Relaxed structures from a DFT study of RuCl2(CO)3 adsorbed on Ru(0001) precovered with 7.9 O per nm²

They can include metastable forms and reference structures, such as a clean host or a free molecule. Learned potentials proposed many of the starting structures, and made any amorphous part.

A slab (C3Cl2O11Ru65), relaxed in rev-vdW-DF2 with the first 32 atoms held:
81
Lattice="10.8425 0 0 -5.4212 9.3898 0 0 0 27.5" pbc="T T F"
Ru 0 1.565 6
Ru 2.711 1.565 6
Ru 5.421 1.565 6
Ru 8.132 1.565 6
Ru -1.355 3.912 6
Ru 1.355 3.912 6
Ru 4.066 3.912 6
Ru 6.777 3.912 6
Ru -2.711 6.26 6
Ru 0 6.26 6
Ru 2.711 6.26 6
Ru 5.421 6.26 6
Ru -4.066 8.607 6
Ru -1.355 8.607 6
Ru 1.355 8.607 6
Ru 4.066 8.607 6
Ru 1.355 0.783 8.138
Ru 4.066 0.783 8.138
Ru 6.777 0.783 8.138
Ru 9.487 0.783 8.138
Ru 0 3.13 8.138
Ru 2.711 3.13 8.138
Ru 5.421 3.13 8.138
Ru 8.132 3.13 8.138
Ru -1.355 5.477 8.138
Ru 1.355 5.477 8.138
Ru 4.066 5.477 8.138
Ru 6.777 5.477 8.138
Ru -2.711 7.825 8.138
Ru 0 7.825 8.138
Ru 2.711 7.825 8.138
Ru 5.421 7.825 8.138
Ru -1.355 3.903 10.249
Ru 1.355 3.901 10.248
Ru 5.422 6.219 10.227
Ru -4.056 8.613 10.246
Ru 4.057 8.612 10.249
Ru 0 1.568 10.26
Ru 2.697 1.567 10.3
Ru 5.42 1.582 10.256
Ru 8.137 1.567 10.302
Ru 4.07 3.913 10.272
Ru 6.77 3.914 10.277
Ru -2.716 6.263 10.31
Ru -0.005 6.276 10.267
Ru 2.714 6.264 10.311
Ru -1.351 8.611 10.279
Ru 1.352 8.61 10.279
Ru 5.421 7.845 12.224
Ru 1.334 0.791 12.415
Ru 4.042 0.829 12.408
Ru 6.797 0.827 12.409
Ru 9.507 0.791 12.414
Ru 0.001 3.085 12.423
Ru 2.687 3.119 12.391
Ru 5.419 3.116 12.449
Ru 8.161 3.116 12.393
Ru -1.345 5.491 12.424
Ru 1.342 5.49 12.421
Ru 4.051 5.569 12.427
Ru 6.791 5.573 12.431
Ru -2.773 7.819 12.41
Ru 2.772 7.82 12.413
Ru 0.002 7.808 12.459
O -1.358 3.873 13.644
O 1.364 3.871 13.642
O 4.036 3.964 13.596
O 6.812 3.964 13.589
O -1.445 8.652 13.601
O 1.445 8.653 13.606
O 5.422 1.561 13.682
O -0.001 6.252 13.69
Cl -3.756 6.931 14.511
Cl 3.753 6.929 14.509
C 1.425 0.905 14.616
C 9.416 0.904 14.617
Ru 5.421 8.936 14.601
O 8.713 1.55 15.298
O 2.128 1.551 15.298
C 5.424 8.901 16.544
O 5.426 8.932 17.69

A slab (C3Cl2O11Ru65), relaxed in rev-vdW-DF2 with the first 32 atoms held:
81
Lattice="10.8425 0 0 -5.4212 9.3898 0 0 0 27.5" pbc="T T F"
Ru 0 1.565 6
Ru 2.711 1.565 6
Ru 5.421 1.565 6
Ru 8.132 1.565 6
Ru -1.355 3.912 6
Ru 1.355 3.912 6
Ru 4.066 3.912 6
Ru 6.777 3.912 6
Ru -2.711 6.26 6
Ru 0 6.26 6
Ru 2.711 6.26 6
Ru 5.421 6.26 6
Ru -4.066 8.607 6
Ru -1.355 8.607 6
Ru 1.355 8.607 6
Ru 4.066 8.607 6
Ru 1.355 0.783 8.138
Ru 4.066 0.783 8.138
Ru 6.777 0.783 8.138
Ru 9.487 0.783 8.138
Ru 0 3.13 8.138
Ru 2.711 3.13 8.138
Ru 5.421 3.13 8.138
Ru 8.132 3.13 8.138
Ru -1.355 5.477 8.138
Ru 1.355 5.477 8.138
Ru 4.066 5.477 8.138
Ru 6.777 5.477 8.138
Ru -2.711 7.825 8.138
Ru 0 7.825 8.138
Ru 2.711 7.825 8.138
Ru 5.421 7.825 8.138
Ru 2.7 1.581 10.248
Ru -1.366 3.903 10.249
Ru 0.013 1.567 10.276
Ru 5.424 1.581 10.29
Ru 8.145 1.572 10.287
Ru 1.371 3.9 10.265
Ru 4.055 3.916 10.277
Ru 6.786 3.906 10.263
Ru 5.421 6.227 10.257
Ru -2.713 6.257 10.307
Ru -0.004 6.28 10.262
Ru 2.711 6.267 10.301
Ru -4.058 8.626 10.277
Ru -1.341 8.601 10.268
Ru 1.351 8.609 10.271
Ru 4.062 8.607 10.258
Ru 5.431 7.851 12.26
Ru 1.276 0.747 12.427
Ru 4.066 0.806 12.379
Ru 6.785 0.855 12.353
Ru -0.027 3.108 12.414
Ru 2.699 3.131 12.442
Ru 5.442 3.095 12.408
Ru 8.133 3.094 12.401
Ru -1.344 5.493 12.417
Ru 1.345 5.484 12.41
Ru 4.043 5.554 12.42
Ru 6.789 5.557 12.437
Ru -2.766 7.79 12.422
Ru 0 7.825 12.443
Ru 2.757 7.818 12.401
Ru 9.516 0.782 12.453
O 2.689 1.517 13.609
O -1.385 3.88 13.643
O 1.336 3.907 13.645
O 4.114 3.944 13.605
O 6.783 3.912 13.606
O -1.389 8.644 13.599
O 1.412 8.737 13.582
O 0.012 6.265 13.675
C 9.203 0.893 14.542
Cl -3.767 6.942 14.509
Cl 3.708 6.91 14.487
Ru 5.267 8.948 14.795
O 8.471 1.499 15.24
C 0.897 0.954 15.46
O 1.432 1.793 16.036
C 4.885 8.569 16.627
O 4.629 8.376 17.729

A slab (C3Cl2O11Ru65), relaxed in rev-vdW-DF2 with the first 32 atoms held:
81
Lattice="10.8425 0 0 -5.4212 9.3898 0 0 0 27.5" pbc="T T F"
Ru 0 1.565 6
Ru 2.711 1.565 6
Ru 5.421 1.565 6
Ru 8.132 1.565 6
Ru -1.355 3.912 6
Ru 1.355 3.912 6
Ru 4.066 3.912 6
Ru 6.777 3.912 6
Ru -2.711 6.26 6
Ru 0 6.26 6
Ru 2.711 6.26 6
Ru 5.421 6.26 6
Ru -4.066 8.607 6
Ru -1.355 8.607 6
Ru 1.355 8.607 6
Ru 4.066 8.607 6
Ru 1.355 0.783 8.138
Ru 4.066 0.783 8.138
Ru 6.777 0.783 8.138
Ru 9.487 0.783 8.138
Ru 0 3.13 8.138
Ru 2.711 3.13 8.138
Ru 5.421 3.13 8.138
Ru 8.132 3.13 8.138
Ru -1.355 5.477 8.138
Ru 1.355 5.477 8.138
Ru 4.066 5.477 8.138
Ru 6.777 5.477 8.138
Ru -2.711 7.825 8.138
Ru 0 7.825 8.138
Ru 2.711 7.825 8.138
Ru 5.421 7.825 8.138
Ru -1.355 3.903 10.249
Ru 1.355 3.901 10.248
Ru 5.422 6.219 10.227
Ru -4.056 8.612 10.246
Ru 4.057 8.612 10.248
Ru 0 1.568 10.261
Ru 2.697 1.567 10.3
Ru 5.42 1.583 10.256
Ru 8.138 1.567 10.302
Ru 4.071 3.913 10.272
Ru 6.771 3.915 10.277
Ru -2.716 6.263 10.31
Ru -0.005 6.276 10.267
Ru 2.714 6.264 10.311
Ru -1.351 8.611 10.279
Ru 1.352 8.61 10.279
Ru 5.421 7.845 12.224
Ru 1.334 0.792 12.415
Ru 4.043 0.83 12.408
Ru 6.797 0.827 12.409
Ru 9.507 0.792 12.415
Ru 0.001 3.085 12.422
Ru 2.688 3.12 12.391
Ru 5.419 3.116 12.449
Ru 8.161 3.116 12.393
Ru -1.345 5.492 12.423
Ru 1.342 5.49 12.421
Ru 4.051 5.568 12.427
Ru 6.791 5.573 12.431
Ru -2.773 7.82 12.41
Ru 2.772 7.82 12.413
Ru 0.002 7.808 12.458
O -1.357 3.873 13.643
O 1.364 3.871 13.642
O 4.036 3.964 13.596
O 6.813 3.964 13.589
O -1.445 8.653 13.601
O 1.445 8.653 13.606
O 5.423 1.562 13.682
O -0.001 6.253 13.69
Cl -3.755 6.932 14.511
Cl 3.753 6.929 14.509
C 1.425 0.909 14.614
C 9.421 0.907 14.616
Ru 5.423 8.937 14.602
O 2.126 1.555 15.298
O 8.72 1.553 15.299
C 5.429 8.908 16.545
O 5.434 8.947 17.69

A slab (C3Cl2O11Ru65), relaxed in rev-vdW-DF2 with the first 32 atoms held:
81
Lattice="10.8425 0 0 -5.4212 9.3898 0 0 0 27.5" pbc="T T F"
Ru 0 1.565 6
Ru 2.711 1.565 6
Ru 5.421 1.565 6
Ru 8.132 1.565 6
Ru -1.355 3.912 6
Ru 1.355 3.912 6
Ru 4.066 3.912 6
Ru 6.777 3.912 6
Ru -2.711 6.26 6
Ru 0 6.26 6
Ru 2.711 6.26 6
Ru 5.421 6.26 6
Ru -4.066 8.607 6
Ru -1.355 8.607 6
Ru 1.355 8.607 6
Ru 4.066 8.607 6
Ru 1.355 0.783 8.138
Ru 4.066 0.783 8.138
Ru 6.777 0.783 8.138
Ru 9.487 0.783 8.138
Ru 0 3.13 8.138
Ru 2.711 3.13 8.138
Ru 5.421 3.13 8.138
Ru 8.132 3.13 8.138
Ru -1.355 5.477 8.138
Ru 1.355 5.477 8.138
Ru 4.066 5.477 8.138
Ru 6.777 5.477 8.138
Ru -2.711 7.825 8.138
Ru 0 7.825 8.138
Ru 2.711 7.825 8.138
Ru 5.421 7.825 8.138
Ru -1.345 3.908 10.239
Ru 1.363 8.616 10.244
Ru 0.01 1.559 10.261
Ru 2.702 1.557 10.259
Ru 5.429 1.553 10.255
Ru 8.129 1.565 10.279
Ru 1.35 3.913 10.257
Ru 4.066 3.933 10.254
Ru 6.782 3.921 10.28
Ru -2.707 6.255 10.309
Ru -0.017 6.256 10.288
Ru 2.721 6.258 10.256
Ru 5.41 6.261 10.28
Ru -4.072 8.607 10.25
Ru -1.366 8.61 10.259
Ru 4.064 8.604 10.301
Ru 0.026 3.145 12.312
Ru 8.141 3.155 12.336
Ru 1.337 5.466 12.345
Ru 1.315 0.82 12.407
Ru 6.813 0.82 12.402
Ru 9.492 0.813 12.365
Ru 2.661 3.122 12.389
Ru 5.439 3.103 12.369
Ru 6.833 5.438 12.449
Ru -2.677 7.801 12.42
Ru -0.033 7.817 12.395
Ru 2.714 7.834 12.406
Ru 5.403 7.854 12.405
Ru 4.064 0.789 12.521
Ru -1.292 5.462 12.473
Ru 4.05 5.486 12.454
O 4.054 3.884 13.604
O 2.607 6.242 13.649
O 5.469 6.296 13.624
O -4.102 8.626 13.624
O 1.391 8.624 13.613
O 2.588 1.624 13.679
O 5.525 1.613 13.675
O -1.362 8.537 13.683
Cl 7.266 3.989 14.526
C -0.966 5.697 14.597
Cl 9.448 1.139 14.727
Ru -1.152 3.69 14.75
C 0.683 3.577 15.154
O -0.737 6.584 15.33
O 1.735 3.571 15.621
C -1.439 3.755 16.654
O -1.569 3.841 17.789

A slab (C3Cl2O11Ru65), relaxed in rev-vdW-DF2 with the first 32 atoms held:
81
Lattice="10.8425 0 0 -5.4212 9.3898 0 0 0 27.5" pbc="T T F"
Ru 0 1.565 6
Ru 2.711 1.565 6
Ru 5.421 1.565 6
Ru 8.132 1.565 6
Ru -1.355 3.912 6
Ru 1.355 3.912 6
Ru 4.066 3.912 6
Ru 6.777 3.912 6
Ru -2.711 6.26 6
Ru 0 6.26 6
Ru 2.711 6.26 6
Ru 5.421 6.26 6
Ru -4.066 8.607 6
Ru -1.355 8.607 6
Ru 1.355 8.607 6
Ru 4.066 8.607 6
Ru 1.355 0.783 8.138
Ru 4.066 0.783 8.138
Ru 6.777 0.783 8.138
Ru 9.487 0.783 8.138
Ru 0 3.13 8.138
Ru 2.711 3.13 8.138
Ru 5.421 3.13 8.138
Ru 8.132 3.13 8.138
Ru -1.355 5.477 8.138
Ru 1.355 5.477 8.138
Ru 4.066 5.477 8.138
Ru 6.777 5.477 8.138
Ru -2.711 7.825 8.138
Ru 0 7.825 8.138
Ru 2.711 7.825 8.138
Ru 5.421 7.825 8.138
Ru 1.354 3.902 10.243
Ru -0.002 6.267 10.24
Ru -4.067 8.617 10.246
Ru -0.005 1.558 10.282
Ru 2.698 1.563 10.278
Ru 5.415 1.571 10.27
Ru 8.129 1.566 10.276
Ru -1.368 3.902 10.267
Ru 4.07 3.916 10.278
Ru 6.773 3.913 10.293
Ru 5.426 6.229 10.256
Ru -2.716 6.253 10.274
Ru 2.707 6.26 10.311
Ru -1.352 8.611 10.271
Ru 1.345 8.612 10.269
Ru 4.06 8.623 10.271
Ru -2.712 7.833 12.311
Ru 5.414 7.858 12.261
Ru 9.561 0.746 12.422
Ru 4.031 0.756 12.359
Ru 6.755 0.773 12.449
Ru 0.033 3.099 12.418
Ru 2.669 3.124 12.386
Ru -1.351 5.509 12.396
Ru 1.346 5.477 12.436
Ru 4.06 5.566 12.421
Ru 6.806 5.553 12.431
Ru -0.045 7.803 12.395
Ru 2.764 7.789 12.416
Ru 1.382 0.762 12.457
Ru 5.404 3.122 12.463
Ru 8.146 3.135 12.456
O 8.2 1.506 13.625
O -1.325 3.924 13.628
O 4.017 3.965 13.588
O 6.768 3.995 13.638
O 1.351 8.551 13.59
O 5.291 1.491 13.663
O 1.367 3.874 13.672
O -0.043 6.296 13.671
C 1.747 0.888 14.544
Cl -3.515 6.998 14.456
Cl 3.865 7.001 14.493
Ru -5.162 8.948 14.797
O 2.467 1.512 15.24
C 10.06 0.966 15.449
O 9.54 1.825 16.011
C -4.798 8.557 16.63
O -4.551 8.352 17.733

A slab (C3Cl2O11Ru65), relaxed in rev-vdW-DF2 with the first 32 atoms held:
81
Lattice="10.8425 0 0 -5.4212 9.3898 0 0 0 27.5" pbc="T T F"
Ru 0 1.565 6
Ru 2.711 1.565 6
Ru 5.421 1.565 6
Ru 8.132 1.565 6
Ru -1.355 3.912 6
Ru 1.355 3.912 6
Ru 4.066 3.912 6
Ru 6.777 3.912 6
Ru -2.711 6.26 6
Ru 0 6.26 6
Ru 2.711 6.26 6
Ru 5.421 6.26 6
Ru -4.066 8.607 6
Ru -1.355 8.607 6
Ru 1.355 8.607 6
Ru 4.066 8.607 6
Ru 1.355 0.783 8.138
Ru 4.066 0.783 8.138
Ru 6.777 0.783 8.138
Ru 9.487 0.783 8.138
Ru 0 3.13 8.138
Ru 2.711 3.13 8.138
Ru 5.421 3.13 8.138
Ru 8.132 3.13 8.138
Ru -1.355 5.477 8.138
Ru 1.355 5.477 8.138
Ru 4.066 5.477 8.138
Ru 6.777 5.477 8.138
Ru -2.711 7.825 8.138
Ru 0 7.825 8.138
Ru 2.711 7.825 8.138
Ru 5.421 7.825 8.138
Ru 0.004 1.549 10.259
Ru 2.713 1.549 10.259
Ru 5.424 1.549 10.258
Ru 8.136 1.549 10.258
Ru -1.359 3.937 10.291
Ru 1.351 3.937 10.292
Ru 4.062 3.937 10.291
Ru 6.773 3.937 10.29
Ru -2.707 6.244 10.261
Ru 0.003 6.243 10.26
Ru 2.714 6.243 10.26
Ru 5.425 6.244 10.261
Ru -4.07 8.632 10.292
Ru -1.36 8.631 10.29
Ru 1.352 8.632 10.29
Ru 4.063 8.631 10.29
Ru 1.359 0.739 12.443
Ru 4.07 0.739 12.437
Ru 6.781 0.738 12.437
Ru 9.492 0.739 12.437
Ru -0.003 3.186 12.365
Ru 2.709 3.186 12.365
Ru 5.419 3.184 12.361
Ru 8.129 3.184 12.362
Ru -1.35 5.433 12.444
Ru 1.36 5.434 12.444
Ru 4.069 5.433 12.445
Ru 6.781 5.432 12.443
Ru -2.713 7.88 12.365
Ru -0.003 7.879 12.362
Ru 2.708 7.879 12.362
Ru 5.418 7.88 12.365
O 0.003 1.636 13.611
O 2.718 1.636 13.611
O 5.426 1.633 13.615
O 8.138 1.633 13.615
O -2.705 6.332 13.611
O 0.006 6.335 13.614
O 2.715 6.335 13.614
O 5.427 6.332 13.611
O 6.785 3.331 15.791
O -0.938 8.958 15.762
O 3.658 8.954 15.761
C 8.211 0.049 16.332
C 5.354 0.052 16.333
C 6.784 2.323 16.346
Ru 6.783 0.801 17.361
Cl 5.154 1.285 18.944
Cl 8.414 1.28 18.944
